We ran r²SCAN+rVV10 on Na2Pb(OH)6 [R-3] and found that its formation energy per atom is -1.27 eV atom⁻¹.
When Li2PdGa [F-43m, No. 216] is calculated with r2SCAN meta-GGA, the formation energy per atom is -0.54 eV atom⁻¹.
We ran r2SCAN meta-GGA on VSi2 [I4/mmm] and found that its formation energy per atom is -0.39 eV atom⁻¹. Experiment gives VSi2 (P6222) a formation enthalpy of -125.52 kJ/mol (298 K).
When CuV4S8 [F-43m] is calculated with r2SCAN meta-GGA, the formation energy per atom is -1.02 eV atom⁻¹.
We ran DFT (PBEsol) on Fe4GaSb [P-62m, No. 189] and found that its formation energy per atom is 0.05 eV atom⁻¹.
When KScO2 [R-3m] is calculated with r2SCAN meta-GGA, the formation energy per atom is -3.02 eV atom⁻¹.
When Ba4CoTa3O12 [Im-3m, No. 229] is calculated with r2SCAN meta-GGA, the formation energy per atom is -3.07 eV atom⁻¹.
When MnFeNi4Rh2 [P4/mmm, No. 123] is calculated with r2SCAN meta-GGA, the formation energy per atom is -0.15 eV atom⁻¹.